Crystal, Space group, Case, Method, Remark, Result
amorphous SiO2 with 4.1 OH per nm², -, "band of the rock of CH3 bonded to Si (the highest in wavenumber of 3 such; 3 modes per cell) at the reacting site after the step O-H* + SiMe3(OEt) → O-SiMe3* + EtOH, 1.5 nm² cell", PBEsol, "not checked against measurements; one small patch, and a learned potential made the glass; the product may have lower forms", "infrared intensity (per cell, field normal to the surface) 83 km/mol"
the reaction MoF6(g) + 3 HCHO(g) → Mo(s) + 3 CO(g) + 6 HF(g), -, -, RPBE//rev-vdW-DF2, "this method missed its lab check, putting depositions too far uphill", electronic reaction energy 2.19 eV; reaction free energy with each gas at 1 bar (200 °C) -1.32 eV; reaction free energy with each gas at 1 bar (300 °C) -2.02 eV; reaction free energy with each gas at 1 bar (400 °C) -2.71 eV
gas-phase reaction Ru(dmbd)(CO)2 + Si(NH2)(OSiH3)3 → RuH(NHSi(OSiH3)3)(dmbd)(CO)2, -, "second reactant: a molecular model of an amino group on oxide; surface modeled: silicon oxynitride; dmbd: 2,3-dimethylbutadiene", ωB97X-D3(BJ), -, "activation entropy at 298 K and 1 bar (from separated reactants, singlet path) -234.1 J/(mol K); zero-point contribution to the activation enthalpy (from separated reactants, singlet path) -3.9 kJ/mol"
gas-phase reaction Ni2Cl4 → 2 NiCl2, -, -, optB88-vdW//PBE0-D3(BJ), not checked against measurements; a ground state's spin is unsure, dissociation enthalpy at 298 K 98.1 kJ/mol
reaction BC* → B* + C* on Al/Sc-terminated Al3Sc(111), -, -, RPBE//rev-vdW-DF2, not checked against measurements; the surface itself rearranges; an adsorbed atom has sunk below the surface, reaction energy (each species adsorbed separately) 0.42 eV
gaseous SnCl3(NiPr2)⁻, -, "doublet, anion of: trichloro(diisopropylamido)tin", ωB97X-D3(BJ), -, highest Hirshfeld spin population on one Cl atom 0.18; Hirshfeld spin population on the diisopropylamido ligand 0.09
BHCl₂(ads) → BHCl(ads) + Cl(ads) on the W(110) surface, -, -, optB88-vdW//rev-vdW-DF2, not checked against measurements, reaction energy (each species adsorbed separately) -0.85 eV
sinoite (Si₂N₂O), -, "Fe-for-Si substitution, charge +1, spin 3/2, about C1 symmetry, nucleus: Si with 1 O at 1.61 Å and 3 N at 1.71 to 1.75 Å, 3.04 Å from the atom with the most spin", r2SCAN on HSE06 geometries, the ground state is unsure, net spin on the atom (in its Voronoi cell) 0.015 electrons
β-Ga2O3, C2/m, "interstitial C, net spin 1 μB at charge +1 and 0 μB at charge 0, in a metastable form at charge +1", DD-r2SCAN + one-dimensional multiphonon theory with HSE06 coupling, "one charge is never the lowest (negative U); other routes probably dominate; such values missed their lab check badly, and real capture can be far faster", direct multiphonon capture cross-section at 300 K (electron capture at charge +1) 6.1e-17 cm²
dissociation of adsorbed CH₂C(O)CHCCH to adsorbed CH₂C(O)CHCC and H on Sc/Si-terminated ScSi(010) (unit cell with c < a < b), -, -, r2SCAN+rVV10//rev-vdW-DF2, the same calculation in rev-vdW-DF2 missed its lab check, activation barrier from the adsorbed reactant 1.13 eV
Si(100)-(2×1) with one OH and one H coadsorbed on each dimer in a non-alternating arrangement along the row, -, "surface O atom (bonded to Si; accepting an H bond from N, accepting an H bond from O; level with the adsorbate-free surface's top heavy atom) beside reacted Sn(NMe2)4 (split into C6H19N3Sn (with H from the slab, on Si) and C2H6N (on Si)), surface coverage 0.85 nm⁻²", HSE06 ΔSCF on r2SCAN+rVV10 geometries, "its lab check passed, but had no case like this; other products may be lower", "core-level O 1s binding energy (from the vacuum level of the adsorbate-free surface, calibrated to one measured line) 533.47 eV"
Os, P63/mmc, "free-standing 0.95 nm diameter [10-10] nanowire, 24 atoms per repeat, 300 K, current along the wire, by projection on atomic spheres", r2SCAN, "magnetic here, unlike the bulk, perhaps spuriously; functionals differ widely on its moments", share of the ballistic conductance (on the undercoordinated atoms) 83.0 %
perovskite cell of 4 SrTiO₃ units with co-substitution of 1 Sr by La and 1 Ti by Al, -, "most stable configuration found, fully relaxed, P2 symmetry, pseudocubic a ≤ b ≤ c, clamped single-domain values at 0 K", LDA, the same calculation in r2SCAN+rVV10 missed its lab check; a very soft mode makes the permittivity uncertain along one axis; functionals disagree on whether it's polar; omits the quantum motion that keeps real SrTiO3 non-polar, mean static permittivity 104; static permittivity along a 78.5; static permittivity along b 178; static permittivity along c 54.8
gas-phase oxidative addition Mo(CH2CHCH2)Cp(CO) + Si2H6 → Mo(CH2CHCH2)(SiH3)2Cp(CO), -, -, r2SCAN-D4//ωB97X-D3(BJ), "the same calculation in ωB97M-V missed its lab check on activation energies; part of the path wasn't followed, so the barrier may be higher", "transition-state enthalpy at 298 K (relative to the separated reactants, singlet path, step 1 of 2) -6.9 kJ/mol"
"gas-phase electron–ZnCl₂(NH₃) collision process yielding the ZnCl(NH₃)⁺ fragment ion, a neutral Cl atom and 2 free electrons", -, -, r2SCAN-D4//ωB97X-D3(BJ), not checked against measurements, thermochemical threshold energy at 0 K 10.82 eV
"gas-phase electron–PtOCl₂ collision process yielding the PtOCl⁺ fragment ion, a neutral Cl atom and 2 free electrons", -, -, CCSD(T)//ωB97X-D3(BJ), not checked against measurements; a ground state's spin is unsure, thermochemical threshold energy at 0 K 12.56 eV
a-InGaZnO (In:Ga:Zn = 5:1:6), -, "In atom (bonded to 5 O; 2.96 Å from the defect) at an O vacancy (charge 0; the missing O was bonded to 3 In; nearest metals In at 1.3 Å, In at 2.2 Å, In at 3.0 Å, Zn at 3.3 Å and In at 3.3 Å)", LAK on r2SCAN geometries, "such values missed their lab check, which had only other elements; a learned potential made the glass; includes a lasting rearrangement of the glass", quadrupole coupling C_Q of ¹¹⁵In 211 MHz
Ru(acac)(CO)* → Ru(CO)* + acac* on Ru(101̄1), -, acac: acetylacetonate, rev-vdW-DF2, "this method missed its lab check; the barrier may be too low, as DFT didn't follow the whole path", activation barrier from the adsorbed reactant 0.87 eV
"ZrO₂ (polar orthorhombic, No. 29) doped with Sc and Nb on 6.25% and 6.25% of the cation sites respectively", -, "stress-free, one Zr₂₈Sc₂Nb₂O₆₄ SQS, homogeneous ferroelectric reversal along the tetragonal-mediated path", LDA, the same calculation in r2SCAN+rVV10 missed its lab check; real films switch at far lower fields, intrinsic coercive field from the path's steepest slope (forward) 10.6 MV/cm; intrinsic coercive field from the path's steepest slope (backward) 10.9 MV/cm
bare copper (100) facet, -, "removal of one surface atom as Cu(g), lateral cell area of 1.01 nm²", rev-vdW-DF2//r2SCAN+rVV10, not checked against measurements; an upper bound, "removal energy (at the easiest site found, with any ligands taken from the surface) 4.13 eV"
"hydroxylated rutile SnO₂(110) (4.7 terminal OH nm⁻², 4.7 bridging OH nm⁻²)", -, "reaction O-InMe2* + H2O → O-InMe(OH)* + CH4 (co-reactant's ligand exchange; following O-H* + InMe3 → O-InMe2* + CH4; the grafted In is bonded to one O and one OH of the surface), 1.29 nm² slab cell", r2SCAN+rVV10, sensitive to the slab's thickness, Bader charge of the reacting In atom at the transition state 1.64 e; Bader charge of the reacting C atom at the transition state -0.47 e
"AsH₃ on the bare CoSi₂(111) surface, terminated by a complete Si-Co-Si trilayer", -, "adsorbed as the whole molecule, 0.91 per square nanometre", r2SCAN+rVV10, -, deformation energy of the surface 0.27 eV; deformation energy of the adsorbate 0.11 eV; interaction energy of the deformed adsorbate and surface -1.66 eV; nonlocal dispersion term of the adsorption energy -0.24 eV; zero-point energy change on adsorption 0.09 eV; highest harmonic wavenumber of the adsorbate 2190 cm-1
clean TiN (100) facet, -, "reaction Mo(NtBu)2(NMe2)2 → Mo(NtBu)2(NMe2)* + NMe2* (Mo(NtBu)2(NMe2)2 = bis(tert-butylimido)bis(dimethylamido)molybdenum) at a full inhibitor layer of acetylacetone (enol) (bound by Hacac → C5H7O2* + ½ H2; 3.4 per nm²), less one molecule per cell,, lateral cell area: 1.78 nm²", r2SCAN+rVV10, "not checked against measurements; a product has no bond to the surface, and might desorb", reaction energy (from the separated reactants to the adsorbed products) -0.15 eV
a-InGaZnO₄ obtained at a quenching rate of 270 K ps⁻¹, -, "Zn atom (bonded to 4 O at 1.90 to 2.17 Å), no defects, quench #7", HSE06 on r2SCAN geometries, such values missed their lab check; a learned potential made the glass, quadrupole coupling C_Q of ⁶⁷Zn 31.6 MHz
La/Ta co-doped tetragonal Hf₀.₅Zr₀.₅O₂ (P42/nmc) with 3.12% La and 3.12% Ta on the cation sites, -, "fully relaxed, single Hf₁₅Zr₁₅LaTaO₆₄ SQS", HSE06 on r2SCAN+rVV10 geometries, not checked against measurements, calculated band gap (counting any defect levels) 5.57 eV
CaF₂, #225, Ru interstitial, HSE06, a lower state may be missing; a further charge may be stable; the carriers may be the host's own; a charge may not be stable; this method missed its lab check, highest stable charge 4 e
gaseous GaCl(OEt), -, name: chloro(ethoxo)gallium, ωB97X-D3(BJ), -, zero-point energy 1.944 eV
Rh, #225, "tensile loading in the [110] direction, uniaxial stress state", r2SCAN, -, strain energy (at 11.2% tensile strain) 134.1 meV/atom; strain energy (at 12.5% tensile strain) 153.1 meV/atom
Gd-doped rutile TiO₂ with 2 Gd replacing Ti and 1 O vacancy per 16 formula units, -, "space group P1, lowest-energy configuration sampled, fully relaxed at zero pressure, a ≤ b in the parent rutile frame", LDA, the same calculation in PBEsol on the r2SCAN+rVV10 structure missed its lab check; the rutile cell is partly reconstructed; the rutile cell can't hold a distortion that may lower it, optical permittivity along a 6.39; optical permittivity along b 6.29; optical permittivity along c 7.22
reaction Co(tmeda)(C2H5)Cl* + H* → Co(tmeda)Cl* + C2H6* on Al/Co-terminated CoAl(110), -, tmeda: tetramethylethylenediamine, RPBE//rev-vdW-DF2, the program warned about an electronic state, activation barrier from the separately adsorbed reactants 1.14 eV
gaseous Ru(iPr-amd)2, -, "iPr-amd: N,N'-diisopropylacetamidinato", ωB97M(2)//PBE0-D3(BJ), -, energy of the broken-symmetry singlet relative to the triplet 34.6 kJ/mol
4H-SiC (0001̄) surface with the remaining sites H-covered, -, "reaction SiH2(g) → SiH2* (addition to dangling bonds; one Si atom bonds to the bare site) at a bare C atom, neighbouring C site occupied by H, cell area 0.98 nm²", r2SCAN+rVV10, a structure isn't fully relaxed, zero-point correction to the reaction energy (from the separated reactants to the product) 0.14 eV